Calculated properties

Ba3Ti2PbO9 (#65) | WC | computed bandgap: 1.10 eV
ordered InSe0.625S0.375 (#156) | r2SCAN+D3(BJ) | CBM effective mass: 0.15 m_0